Calculated properties

Calculations on the P21/c monoclinic phase of HfO2 with Y dopants on 6.25% of cation sites and P co-dopants on 6.25% (cell and ions relaxed to zero stress, single Hf28Y2P2O64 SQS cell) with r²SCAN+rVV10 yield an effective coordination number of Y of 6.0, a mean bond length of Y of 2.232 Å, an effective coordination number of Hf of 6.4, a mean bond length of Hf of 2.117 Å, an effective coordination number of P of 4.0 and a mean bond length of P of 1.555 Å.

Calculations on a Zn atom (bonded to 4 O; 3.55 Å from the defect) at interstitial H (charge -1; as H on metal; nearest metals Zn at 1.6 Å, Ga at 1.9 Å, Ga at 2.9 Å, Ga at 2.9 Å and Ga at 3.0 Å) in amorphous Ga-Zn-O with Ga:Zn = 2:1 with r²SCAN (remark: such values missed their lab check; a learned potential made the glass; usually not the lowest form at this charge) yield a quadrupole coupling C_Q of ⁶⁷Zn of -11.2 MHz and a field-gradient asymmetry η of 0.62.

Calculations on a surface Si atom (bonded to 2 Si and Ge, and to O of the adsorbate; 3.4 Å below the adsorbate-free surface's top heavy atom) beside reacted O2 (split into 2 × O (on Si)) on chlorine-passivated Si0.5Ge0.5(100)-2×1 surface (one Cl on each dimer atom) (surface coverage 0.82 nm⁻²) with r²SCAN ΔSCF on r²SCAN+rVV10 geometries (remark: one random arrangement of the alloy; other products may be lower) yield a core-level Si 2p3/2 binding energy (from the vacuum level of the adsorbate-free surface, calibrated to one measured line) of 106.01 eV, a core-level Si 2p3/2 binding-energy shift (relative to the substrate's own line) of 0.70 eV, an initial-state part of the Si 2p3/2 shift (relative to the substrate's own line) of 0.32 eV and a final-state (screening) part of the Si 2p3/2 shift (relative to the substrate's own line) of 0.38 eV.

Calculations on an O dangling bond (backed by two Hf) with F in place of the O near the interface of amorphous HfO2 on monolayer MoS2 (distance from interface 1 into the amorphous HfO2: 1.2 Å) with HSE06+D3(BJ) (remark: one site in one model; shallow levels aren't counted) yield a stable charge across the gap of monolayer MoS2 of 0.00 e.

Calculations on a Zn atom (bonded to 4 O; to 3 O without the defect; 3.16 Å from the defect) at interstitial H (charge +1; as a hydroxyl; nearest metals Zn at 2.4 Å, Zn at 2.5 Å, Zn at 2.6 Å, Zn at 3.2 Å and Zn at 3.2 Å) in amorphous Ga-Zn-O with Ga:Zn = 1:2 with HSE06 on r²SCAN geometries (remark: such values missed their lab check; a learned potential made the glass) yield a quadrupole coupling C_Q of ⁶⁷Zn of 31.8 MHz.

With HSE06, we obtain for Co on Sn's site in rutile SnO2 in P42/mnm (net spin 3 μB at charge 0 and 4 μB at charge -1, in a metastable form at charge 0) (remark: a lower electronic state was found; such energies were too low in their lab check) a vertical emission energy if radiative (electron capture at charge 0) of 1.07 eV, a vertical photoionization energy (electron release from charge -1) of 2.81 eV, a vertical emission energy if radiative (hole capture at charge -1) of 0.05 eV and a vertical photoionization energy (hole release from charge 0) of 1.79 eV.

Calculations on Si(CH2Cl)(CH3)2-OSiH3 (a model compound for silanized oxides or low-k films) undergoing Si–O cleavage by HF2⁻ in aqueous medium (plus 3 explicit H2O, etchant conc. 1 M, proceeding associatively) with ωB97M-V/SMD//B3LYP-D4 (remark: this method missed its lab check) yield a Gibbs energy barrier at 25 °C (largest rise from the reactants or any minimum reached first) of 75.4 kJ/mol, a log10 of the Eyring rate per bond in s⁻¹ (25 °C, 1 mol/L of etchant) of -0.4 and a log10 of the second-order Eyring rate constant per bond in L mol⁻¹ s⁻¹ (25 °C, dilute limit) of -0.4.

With rev-vdW-DF2, we obtain for the band of the Hf-O stretch of O bonded to C and Hf (mixed with the O-C stretch of CH3 bonded to O; one mode per cell) at the reacting site after the step O-H* + O-Hf(OMe)3* → (O)2Hf(OMe)2* + MeOH (earlier: Hf(OMe)4 monomer binds at O-H and loses OMe as MeOH) on a-SiO2 terminated by OH at an areal density of 4.1 nm⁻² (cell covering 1.5 square nanometres) (remark: one small patch, and a learned potential made the glass; the product may have lower forms) a mean length of the stretching bonds of 1.908 Å.

Calculations on wurtzite ZnO with Al on 4.17% of the cation sites and compensating vacancies on 2.08% of the cation sites (stress-free, one quasi-random Zn45Al2O48 cell, lowest unconstrained path found for polarization reversal in 48 formula units) with r²SCAN+rVV10 yield a volume per cation site (at the transition state) of 23.68 Å³, a c/a ratio (at the transition state) of 1.603 and a theoretical band gap (at the transition state) of 1.27 eV.

Calculations on C on O's site next to S on O's site in monoclinic HfO2 in P21/c (in its lowest form at each charge) with r²SCAN (remark: the supercell may bias an open shell's anisotropy; not checked against measurements) yield a lowest principal value of the elastic dipole (positive if it expands the crystal) (charge +1, Fermi level at the valence band top) of 2.0 eV, a middle principal value of the elastic dipole (positive if it expands the crystal) (charge +1, Fermi level at the valence band top) of 11.3 eV and a highest principal value of the elastic dipole (positive if it expands the crystal) (charge +1, Fermi level at the valence band top) of 16.1 eV.

With r²SCAN, we obtain for an O atom (bonded to 2 In and 2 Zn; 3.09 Å from the defect) at interstitial H (charge -1; as a hydroxyl; nearest metals In at 2.4 Å, In at 2.5 Å, Zn at 2.6 Å, In at 2.7 Å and In at 2.8 Å) in amorphous In-Zn oxide (In:Zn = 2:1) (remark: not checked against measurements; a learned potential made the glass; it may ionize in a larger cell; metals trap two of the electrons, and in HSE06 such forms are almost never as stable as charge +1; includes a lasting rearrangement of the glass; without the cell's charged background, about 0.2 eV higher per unit of positive charge; with the core hole its sign may differ) an initial-state O 1s binding-energy shift (relative to its element's mean in the defect-free film) of 0.28 eV and an initial-state O 1s binding-energy shift (relative to the same atom without the defect) of -0.10 eV.

With r²SCAN+rVV10 on rev-vdW-DF2 geometries, we obtain for an ordered monolayer of the carboxylic acid C12H24O3 (R-COOH → RCOO* + H*, R = 11-hydroxyundecyl, H* on a surface anion) on bare anatase TiO2(101) (remark: this kind of calculation missed its lab check) a packing density with the lowest energy per molecule (out of 2.58, 3.45 and 5.17) of 2.58 molecules/nm².

Calculations on a substitutional Sn dopant neighboring interstitial H (Sn_Ge–H_i) in α-germanium (at the measured lattice, charge 0, spin 1/2, about C3v symmetry, nucleus: H with 1 Ge at 1.64 Å, part of the defect, 4.48 Å from the atom with the most spin) with HSE06 (remark: this charge is never the stable one; sensitive to the k-mesh) yield a principal ¹H hyperfine value (smallest in size) of 304 MHz, a principal ¹H hyperfine value (middle in size) of 305 MHz and a principal ¹H hyperfine value (largest in size) of 305 MHz.

With ωB97M-V/SMD//B3LYP-D4, we obtain for the aqueous oxidation of the Si-Ge bond of SiH(OH)2-GeH3 (a cluster model of SiGe) by ClO⁻ (3 further explicit waters, etchant at 1 mol/L, multistep oxidation) (remark: this method missed its lab check) an electronic energy of the reactant complex relative to the separated reactants of -58.3 kJ/mol, an electronic energy of the first transition state relative to the separated reactants (Si-O forms) of -38.7 kJ/mol, an electronic energy of the intermediate relative to the separated reactants (adduct) of -48.0 kJ/mol, an electronic energy of the second transition state relative to the separated reactants (Ge-O forms, Si-Ge breaks and O-Cl breaks) of -34.7 kJ/mol and an electronic energy of the product complex relative to the separated reactants of -528.5 kJ/mol.

Calculations on the band of the symmetric N-H stretch of weakly hydrogen-bonded NH2 bonded to Si (2 modes per cell) at the reacting site after the step N-H* + Mo(NtBu)2(NMe2)2 → N-Mo(NtBu)2(NMe2)* + HNMe2 on β-Si3N4(0001) functionalized with NH2 at 6.0/nm² and NH at 6.0/nm² (cell covering 1.5 square nanometres) with r²SCAN+rVV10 (remark: the product may have lower forms) yield a mean length of the stretching bonds of 1.013 Å, a Cartesian force constant between the bond's two atoms (along the bond) of 41.1 eV/Å² and a hydrogen-bond length from H to N of 2.45 Å.

Calculations on gaseous Te(NH2)(NEt2) (name: amido(diethylamido)tellurium) with PBE0-D3(BJ)//ωB97X-D3(BJ) (remark: not checked against measurements) yield a vertical ionization energy of 7.76 eV, an adiabatic electron affinity of 0.43 eV and an anion vertical detachment energy of 1.68 eV.